[optB88-vdW] orthorhombic Pb4SnSe2Te3 (space group Imm2) (remark: doubtful: it includes the strain energy of another functional's geometry): energy of formation = -0.47 eV/atom
[PET-OMat-S (machine-learned potential)] tetragonal Fe4Pt5Ni4 (space group I4/m): energy of formation = -0.15 eV/atom
[rVV10] tetragonal ThFe2Ge2(101) slab (space group I4/mmm), film 3.8 angstroms in thickness: density of states within about 0.2 eV of the Fermi level = 0.938 states/eV per atom, spin polarisation near the Fermi level = -57.94 %, largest spin moment on one atom = 2.026 μB
[DFT (LDA)] rhombohedral Sc2AsO (space group R-3m) (remark: doubtful: it includes the strain energy of another functional's geometry): energy of formation = -2.20 eV/atom
[PET-OMat-S+D3(BJ) (machine-learned potential)] monoclinic CaBiTeSeBr (space group C2/m): shear modulus (Hill average) = 10.21 GPa, Young's modulus (Hill average) = 26.87 GPa, highest zone-centre vibration of the computed cell = 219.0 cm⁻¹, energy of mixing from CaBiSe2Br and CaBiTe2Br in the C2/m structure = 3.500 meV/atom, Poisson's ratio (Hill average) = 0.316, longitudinal speed of sound in a polycrystal = 2.630 km/s
[DD-RSH-CAM] monoclinic In4GaAl2N7 (space group Cm), neutral indium vacancy (V(In)) (site 4 of 4), 28-site supercell: calculated widest gap near the Fermi level = 1.645 eV, calculated gap between filled and empty levels = 1.645 eV, net spin moment of the cell = 3 μB, largest spin moment on one atom = 0.745 μB
[PET-OMat-S (machine-learned potential)] rhombohedral CuGeAsSe (space group R3m) (remark: without LO-TO splitting): top optical phonon = 269 cm-1
[DFT-r2SCAN] Ag2Cu2Pd (space group Amm2): density of states within about 0.4 eV of the Fermi level = 0.286 states/eV per atom, energy of mixing from Ag2Cu3 and Ag2Pd3 in the I4/mmm structure = -53.54 meV/atom